Computed values

ZrTaSi$_{2}$ (space group P4/mmm) was studied in DFT (PBEsol), where its density of states within about 0.2 eV of the Fermi level equals 0.535 states/eV per atom and its mean Fermi velocity equals 4.449 10⁵ m/s. Within DFT (PBE), Ag6InSn (space group P4/mmm) (+3% biaxial strain in the (001) plane) is found to have a density of states within about 0.2 eV of the Fermi level of 0.315 states/eV per atom and a mean in-plane stress, positive in tension of 1.167 GPa. Within DFT (PBE), scandium mononitride (space group Fm-3m) (on the lattice of TiN) is found to have a density of states within about 0.2 eV of the Fermi level of 0.041 states/eV per atom. Within DFT (LDA), VAsCl (space group P3m1) is found to have a density of states within about 0.2 eV of the Fermi level of 0.714 states/eV per atom and a largest spin moment on one atom of 0.001 μB. Within DFT (LDA), Ni3Zn3GaSb (space group Amm2) is found to have a density of states within about 0.2 eV of the Fermi level of 0.407 states/eV per atom. Within DFT (PBE), ZrIr$_{3}$B$_{2}$ (space group P6/mmm) (on the lattice of ZrCo3B2) is found to have a density of states within about 0.2 eV of the Fermi level of 0.345 states/eV per atom. Within DFT (PBEsol), SrFeCO$_{2}$ (space group P4/mmm) (+1.2% biaxial strain in the (100) plane) is found to have a density of states within about 0.2 eV of the Fermi level of 0.385 states/eV per atom, a spin polarisation near the Fermi level of -6.43 %, a largest spin moment on one atom of 2.087 μB, an energy relative to the unstrained cell of 2.770 meV/atom and a mean in-plane stress, positive in tension of 3.330 GPa. TaNbC$_{2}$ (space group P-6m2) (-0.8% biaxial strain in the (0001) plane) was studied in DFT (LDA), where its density of states within about 0.2 eV of the Fermi level equals 0.411 states/eV per atom, its mean Fermi velocity equals 6.371 10⁵ m/s, its energy relative to the unstrained cell equals 3.240 meV/atom and its mean in-plane stress, positive in tension equals -5.178 GPa. Within LAK, Ti$_{2}$PdAu (space group Pmm2) is found to have a density of states within about 0.2 eV of the Fermi level of 1.030 states/eV per atom and a mean Fermi velocity of 2.775 10⁵ m/s. Within DFT (PBEsol), a sheet of TiSnS$_{2}$Se$_{2}$ is found to have a density of states within about 0.2 eV of the Fermi level of 0.180 states/eV per atom. Within DFT (r2SCAN), hcp ruthenium metal (space group P6$_{3}$/mmc) is found to have a density of states within about 0.2 eV of the Fermi level of 0.786 states/eV per atom. Within MS2, L12 Ni3Ge (space group Pm-3m) (on the lattice of Ni3Si) (remark: doubtful) is found to have a density of states within about 0.2 eV of the Fermi level of 0.487 states/eV per atom and a spin polarisation near the Fermi level of -40.28 %.